First-principles data

Task: estimate the r2SCAN+rVV10 result for the etch step F2(g) → F (on a further Ge) + F (on the site's neighbour Si and a further Ge), with the surface's Si-Ge parted (the first reaction of F2 near the Si-Si back bond of (*Si)2SiF2; once the site has reacted with 1 F2) on Si0.5Ge0.5(100)-2×1 with one F saturating the dangling bond of each dimer atom (near the site: one Si that starts bonded to Si at 2.33, Ge at 2.39, Ge at 2.39 and Ge at 2.40 Å, 1.22 nm² cell) (remark: one random arrangement of the alloy; so low a frequency is only rough).
Answer: lower bound on the magnitude of the TS imaginary frequency 113 cm⁻¹

Task: estimate the r2SCAN+rVV10 result for the etch step *OH + *OH → *O + H2O(g) (H2O forming from OH and a neighbouring OH; once the site has reacted with 2 HCl) on clean amorphous Al2O3 surface (site O initially bonded to H (0.97 Å), Al (1.85 Å), Al (1.88 Å) and Al (2.40 Å), breaking the 0.97 Å bond, 1.11 nm² cell) (remark: one patch of a glass that a learned potential made; so low a frequency is only rough).
Answer: lower bound on the magnitude of the TS imaginary frequency 175 cm⁻¹

Task: estimate the r2SCAN+rVV10 result for the etch step *GaF2 + *O + HF(g) + H2O(g) → *GaF2-F + *O-H + H2O(g) (HF splitting its H-F bond over GaF2 and O, with H2O as the proton's relay) on fluorinated β-Ga2O3(010) (2.9 nm⁻² terminal F, 8.7 nm⁻² bridging F) (at a site with one Ga that starts bonded to F at 1.75, F at 1.99, O at 1.87, O at 1.87 and O at 2.05 Å, 1.37 nm² cell) (remark: the surface is metastable, as it has a lower form; so low a frequency is only rough).
Answer: lower bound on the magnitude of the TS imaginary frequency 174 cm⁻¹

Task: estimate the r2SCAN+rVV10 result for the etch step PF3(g) → F (on 1 Ge) + PF2 (on 1 O) (PF3 breaking its P-F bond) on bare GeO2 rutile (110) (1.07 nm² slab model) (remark: sensitive to the slab's thickness; so low a frequency is only rough).
Answer: lower bound on the magnitude of the TS imaginary frequency 149 cm⁻¹

Q: What does r2SCAN+rVV10 give for the etch step (*O)2SiF2 + HF(g) + H2O(g) → (*O)SiF3 + *OH + H2O(g) (HF breaking the Si-O back bond, with H2O as the proton's relay; once the site has reacted with 2 HF) on bare α-quartz SiO2(0001), closed by siloxane bridges (1.44 nm² cell) (remark: so low a frequency is only rough)?
A: The lower bound on the magnitude of the TS imaginary frequency is 154 cm⁻¹.

Q: What does r2SCAN+rVV10 give for the reaction Si-H* + Si(NMe2)4 → Si-Si(NMe2)3* + HNMe2 (ligand exchange on a hydrogen-ended surface) on hydrogen-passivated Si(100)-2×1 surface with one H bonded to each dimer Si atom (lateral cell size 1.18 nm²) (remark: the saddle covers only part of the step; so low a frequency is only rough)?
A: The lower bound on the magnitude of the TS imaginary frequency is 47 cm⁻¹.

Q: What does r2SCAN+rVV10 give for the etch step (*N)2(*NH)SiCl + HF(g) + HF(g) → (*N)(*NH)SiClF + *NH + HF(g) (HF breaking the Si-N back bond (to *N), with a second HF as the proton's relay) on β-Si3N4(0001) at surface densities of 6.0 Cl nm⁻² and 6.0 NH nm⁻² (1.50 nm² slab model) (remark: the saddle covers only a later part of the step)?
A: The lower bound on the magnitude of the TS imaginary frequency is 471 cm⁻¹.

Q: What does r2SCAN+rVV10 give for the etch step (*Ge)GeH2(OH) + H2O(g) → *GeH + GeH2(OH)2(g) (H2O breaking the last Ge-Ge back bond) on H-terminated Ge(111) (one H per surface Ge atom) (1.25 nm² slab model) (remark: so low a frequency is only rough)?
A: The lower bound on the magnitude of the TS imaginary frequency is 117 cm⁻¹.